Q: What does r2SCAN+rVV10 give for Si_S in 1T-hafnium disulfide (remark: this charge state isn't settled)?
A: The shortest Si–S separation, defect charge +4 is 2.15 Å, the Δr(Si) from the lattice site, q = +4 is 1.98 Å, the shortest Si–S separation, defect charge +3 is 2.19 Å, the Δr(Si) from the lattice site, q = +3 is 1.95 Å, the shortest Si–Hf separation, defect charge 0 is 2.73 Å and the Δr(Si) from the lattice site, q = 0 is 0.31 Å.